First-principles data

Compound & Symmetry & System & Functional & Work function [eV] \\
\hline
Cu2 In2 Sb1 & No. 12 & (100) surface, 8.6 Å thick film & hybrid DFT (HSE06) & 4.0 \\
Pt2 Rh5 & No. 139 & (100) surface, 6.7 Å thick film & r2SCAN+SOC & 4.7 \\
Si1 Ti1 & - & (010) film, roughly 8 Å in thickness, outermost Ti sites occupied by Hf & DFT (PBEsol) & 3.6 \\
Ga2 Mg5 Rh4 & No. 2 & (001) surface, 7.5 Å thick film & DFT (r2SCAN) & 3.9 \\